a collision-limit estimate on r2SCAN-D4//PBE0-D3(BJ) gives the gas-phase reaction [MgH2]2 → 2 MgH2 (remark: not checked against measurements) a log10 of an upper bound on the high-pressure rate constant in s⁻¹ (200 °C) of 0.7, a log10 of an upper bound on the high-pressure rate constant in s⁻¹ (300 °C) of 3.3 and a log10 of an upper bound on the high-pressure rate constant in s⁻¹ (400 °C) of 5.1.
r2SCAN+rVV10 gives the reaction [C5H6O2]H* + Ti(NMe2)4 → [C5H6O2]Ti(NMe2)3* + HNMe2 (Ti(NMe2)4 = tetrakis(dimethylamido)titanium) at a full inhibitor layer of acetylacetone (enol) (bound by Hacac → C5H7O2* + ½ H2; 2.5 per nm²), less one molecule per cell, on Ru(0001) (clean surface) (in-plane cell area 1.57 nm²) a Bader charge of the reacting O atom at the transition state of -1.21 e, a Bader charge of the reacting H atom at the transition state of 0.41 e, a Bader charge of the reacting Ti atom at the transition state of 2.07 e and a Bader charge of the reacting N atom at the transition state of -1.15 e.
detailed balance with unit sticking on optB88-vdW//rev-vdW-DF2 predicts that CH3CH(CH3)OH/Ni(111) (remark: the same calculation in rev-vdW-DF2 missed its lab check on binding energies) has a log10 of the desorption rate constant in s⁻¹ (200 °C) of 8.6, a log10 of the desorption rate constant in s⁻¹ (300 °C) of 9.9 and a log10 of the desorption rate constant in s⁻¹ (400 °C) of 10.8.
r2SCAN+rVV10 gives layered hexagonal (held flat) Al0.67Sc0.33N with compensating vacancies on 2.08% of the cation sites and compensating vacancies on 2.08% of the N sites (0 GPa, Al31Sc16N47 quasirandom supercell, single configuration) an effective coordination number of Al of 4.4, a mean bond length of Al of 1.962 Å, an effective coordination number of Sc of 4.7, a mean bond length of Sc of 2.109 Å, an effective coordination number of N of 4.4 and a mean bond length of N of 2.002 Å.
HSE06 predicts that w-AlN:Y with Y at 16.7% of cation sites, filling adjacent (0001) cation layers successively (variable-cell relaxation to zero stress, Al40Y8N48 supercell) (remark: not checked against measurements) has a lattice constant a of 3.208 Å and a lattice constant c of 5.161 Å.
transition-state theory on r2SCAN+rVV10 gives aniline adsorbed on amorphous HfO2 with 6.7 × 10¹⁴ F atoms/cm² (lateral cell area 1.19 nm², under 10 Pa of gas) (remark: not checked against measurements; includes a rearrangement of the surface; one patch of a glass that a learned potential made; the slab has a lower form) a log10 of the equilibrium fractional coverage by the intact molecule, ignoring reactions (250 °C) of -0.1.
ωB97M-V/SMD//B3LYP-D4 with 12 explicit outer waters and a learned potential's vibrations gives the aqueous conversion of [MoO3(C6H4NO2)(H2O)]⁻ (octahedral, singlet, ligand bound by 1 carboxyl O and 1 ring N) to [MoO3(C6H4NO2)]⁻ (trigonal bipyramidal, singlet, ligand bound by 1 carboxyl O and 1 ring N) (balanced by liquid water; ligand, in any protonation state: picolinate) (remark: not checked against measurements; unsure by about 10 kJ/mol) a standard Gibbs energy change at 25 °C of 8.0 kJ/mol.
detailed balance with unit sticking on rev-vdW-DF2 predicts that NO adsorbed on the N-terminated (10-11) surface of ε-TaN (remark: this method missed its lab check on binding energies) has a log10 of the desorption rate constant in s⁻¹ (200 °C) of -29.2, a log10 of the desorption rate constant in s⁻¹ (300 °C) of -21.1 and a log10 of the desorption rate constant in s⁻¹ (400 °C) of -15.5.
PBE0-D3(BJ)//ωB97X-D3(BJ) gives Cl⁺ fragment ion production via e⁻ + CHCl2Br → CHClBr + Cl⁺ + 2e⁻ in the gas phase a thermochemical threshold energy at 0 K of 16.06 eV.
r2SCAN predicts that interstitial Co in Ta3N5 [Cmcm] has a distance from the Co atom to its nearest neighbour, N (charge +4) of 2.00 Å, a distance from the Co atom to its nearest neighbour, N (charge +3) of 2.02 Å, a distance from the Co atom to its nearest neighbour, N (charge +1) of 2.01 Å and a distance from the Co atom to its nearest neighbour, N (charge 0) of 2.00 Å.
harmonic transition-state theory on r2SCAN+rVV10//rev-vdW-DF2 predicts that the reaction SiH2* → SiH* + H* on Ru/Si-terminated CsCl-type RuSi(110) (remark: the same calculation in rev-vdW-DF2 missed its lab check on barriers) has a log10 of the forward rate constant in s⁻¹ (200 °C) of 9.4, a log10 of the forward rate constant in s⁻¹ (300 °C) of 10.1, a log10 of the forward rate constant in s⁻¹ (400 °C) of 10.6 and a log10 of the backward rate constant in s⁻¹ (300 °C, per site at unit coverages) of 10.1.
HSE06 on r2SCAN geometries gives the recoil ejection of S from the surface of single WS2 sheet (topmost S, bonded to 3 W atoms of the slab, initial velocity along the outward normal, 1.39 nm² supercell, T = 0 K) (remark: not checked against measurements) a frozen-atom removal energy (to take neutral S far away with every atom frozen) of 6.37 eV.
r2SCAN predicts that the Σ25 (710)[001] symmetric tilt grain boundary in fcc Rh has a shortest Rh-Rh distance of 2.31 Å.
PBEsol gives HfO2 with the monoclinic P21/c structure, Mg acceptors on 9.38% of the cation sublattice, O-site vacancies (4.69%) providing charge compensation (0 GPa, Hf29Mg3O61 quasirandom supercell, single configuration) (remark: not checked against measurements) a mean optical permittivity of 4.72.
PBEsol predicts that wurtzite-structure GaN with 41.7% of its cation sites occupied by Y (cell and ions relaxed to zero stress, one Ga28Y20N48 SQS cell, single ferroelectric domain) (remark: not checked against measurements) has a piezoelectric constant e33 of 2.07 C/m², a piezoelectric constant e31 of -0.64 C/m², a piezoelectric constant e15 of -0.35 C/m² and a piezoelectric constant e31,f of a clamped film of -1.99 C/m².
optB88-vdW//rev-vdW-DF2 gives the reaction Al(C2H5)2* + TaF5* → Al(C2H5)2F* + TaF4* on Al-terminated Al3Ta(110) (remark: this method puts whole depositions too far uphill) a reaction energy (each species adsorbed separately) of -0.75 eV.
r2SCAN gives an O atom (bonded to 2 Ga and 1 Zn; 2.88 Å from the defect) at interstitial H (charge -1; as a hydroxyl; nearest metals Zn at 2.6 Å, Zn at 2.6 Å, In at 2.7 Å, Ga at 2.8 Å and Ga at 3.1 Å) in a-InGaZnO4 (low density, 4.75 g/cc) (remark: such values missed their lab check; a learned potential made the glass; metals trap two of the electrons, and in HSE06 such forms are almost never as stable as charge +1) a quadrupole coupling C_Q of ¹⁷O of -4.73 MHz and a field-gradient asymmetry η of 0.59.
r2SCAN-D4/SMD//B3LYP-D4 with no outer waters gives the binding of the H2PO4⁻ anion to [Zn(H2O)6]²⁺ yielding [Zn(H2PO4)(H2O)5]⁺ + H2O in water (ligand, in any protonation state: phosphate) (remark: the same calculation in ωB97M-V/SMD missed its lab check; the method's mean absolute error on like measurements is 8.8 log units) a log10 of the binding constant at 25 °C of 5.6.
ωB97X-D3(BJ) gives gaseous CaMe2⁺ (doublet, cation of: dimethylcalcium) a zero-point energy of 1.785 eV.
rev-vdW-DF2 predicts that ScCp2Cl adsorbed on Al/Sc-terminated Al3Sc(111) has a shortest bond from adsorbate Cl to surface Sc of 2.52 Å, a longest Sc-C bond length within the adsorbate of 2.50 Å, a longest C-C bond length within the adsorbate of 1.42 Å and a Sc-Cl bond length within the adsorbate of 2.54 Å.
ωB97X-D3(BJ) predicts that the ligand-exchange pathway from YCl3 + Al(CH3)3 to Y(CH3)Cl2 + Al(CH3)2Cl in the gas phase has a Y-Cl distance (reacting bond in the first reactant) of 2.43 Å, a Y-Cl Mayer bond order (reacting bond in the first reactant) of 1.02, a Hirshfeld charge on the Y in the first reactant of 0.87 e, a Al-C distance (reacting bond in the second reactant) of 1.96 Å, a Al-C Mayer bond order (reacting bond in the second reactant) of 1.05 and a Hirshfeld charge on the Al in the second reactant of 0.59 e.
HISS + transition-state theory with a kT/h prefactor predicts that an N vacancy near the interface of Al2O3 on GaN(0001) (0.9 Å into the GaN from interface 2, the N face, (000-1), of GaN against Al2O3, total charge +2, reaction: H in the N vacancy → the vacancy + H on a nearby anion) (remark: one path at one site in one model; the products have a lower arrangement; not checked against measurements) has a log10 of the zero-point-corrected reverse rate per second (at 125 °C) of 9.1 and a log10 of the zero-point-corrected reverse rate per second (at 400 °C) of 10.9.
rev-vdW-DF2//r2SCAN+rVV10 predicts that Al(NMe2)3 adsorbed on Si(100)-(2×1), with one OH and one H on each dimer, and every OH on the same side of the row (molecular adsorption, coverage 0.85 nm⁻²) (remark: not checked against measurements; counts from the monomer, though the vapour can be largely dimers; at best metastable, as a reacted form is lower in r2SCAN+rVV10) has an adsorption energy (negative if bound) of -1.42 eV.
transition-state theory on rev-vdW-DF2//r2SCAN+rVV10 gives the reaction Si2H6(g) → SiH3* + SiH3* (dissociative adsorption; SiH3 goes to the Si atom and SiH3 to the Ge atom) at two neighbouring rebonded atoms at a step's foot (bare Si and bare Ge) on otherwise H-covered Si(001)-(2×1) with SB steps (rebonded) (in-plane supercell area 4.73 nm²) (remark: r2SCAN+rVV10 missed its lab check on barriers) a log10 of the rate of crossing the barrier in s⁻¹ (from the gas at 1 Torr, per free site, 400 °C) of 4.0, a log10 of the rate of crossing the barrier in s⁻¹ (from the gas at 1 Torr, per free site, 600 °C) of 3.6, a log10 of the rate of crossing the barrier in s⁻¹ (from the gas at 1 Torr, per free site, 800 °C) of 3.3, a log10 of the rate of crossing the barrier in s⁻¹ (from the gas at 1 Torr, per free site, 1000 °C) of 3.2, a log10 of the rate constant of crossing the barrier in s⁻¹ (from the adsorbed state, 400 °C) of 9.4 and a log10 of the rate constant of crossing the barrier in s⁻¹ (from the adsorbed state, 600 °C) of 10.1.